Within DFT-r2SCAN, V2RhPd6 in C2/m is found to have a formation energy of -0.24 eV/atom.
LiMg₂ScSe₄ in P2/m was studied in DFT-r2SCAN, where its electron mass (along b) equals 0.42 m_e, its electron mass (along [101]) equals 0.55 m_e and its electron mass (along [10−1]) equals 10 m_e.
Within DFT-r2SCAN, Ca₂Cu₃Ga₄Al in P4̄m2 is found to have an interband ε2 (0.5 eV) of 82, an interband ε2 (0.75 eV) of 45, an interband ε2 (1 eV) of 24, an interband ε2 (1.25 eV) of 16, an interband ε2 (1.5 eV) of 16 and an interband ε2 (2 eV) of 13.
Within DFT-r2SCAN, Y₃Ag₄Al₂ in C2/m (remark: metallic, and in good metals electrons carry most of the heat) is found to have a bulk over shear modulus of 2.27, a longitudinal sound speed of 4.39 km/s, a transverse sound speed of 2.32 km/s, a mean sound speed of 2.59 km/s, a Debye temperature of 276 K and a minimum lattice thermal conductivity of 0.64 W/(m K).
Within DFT-r2SCAN, tau-V₂Co₂₁B₆ is found to have a mean Bader charge (V) of 1.19 e, a mean Bader charge (Co) of 0.02 e and a mean Bader charge (B) of -0.46 e.
Within DFT-r2SCAN, Ti₅TaFe₄ in P4/mmm is found to have a nearest neighbours (Ti–Fe) of 2.54 Å and a nearest neighbours (Ti–Ta) of 2.88 Å.
Within DFT-r2SCAN, HoPdGe in Pmmn is found to have a states at the Fermi level of 0.30 per eV per atom.
C₇H₄O₂SZn in C2/c was studied in r²SCAN+rVV10, where its elastic constant (C46) equals -1.2 GPa.
Within r²SCAN+rVV10, SnTeSe in Pnma is found to have a permittivity at 633 nm (ε1) of 6.4 and a permittivity at 633 nm (ε2) of 14.
SrCa3Sn2 in Pmc21 was studied in r²SCAN + spin-orbit coupling, where its r2SCAN gap with the coupling equals 0.48 eV.
Sc2ZrRh5B2 in P4/mbm was studied in DFT-r2SCAN, where its resistivity times mean free path along worst axis equals 123 ×10⁻¹⁶ Ω m².
Within DFT-r2SCAN, Cr₃Pt in Pm3̄n is found to have a shear modulus of 93.8 GPa, a Young's modulus of 224 GPa, a Poisson ratio of 0.20, a density of 10.4 g/cm³, a hydrostatic bulk modulus of 123 GPa and a universal anisotropy index of 0.21.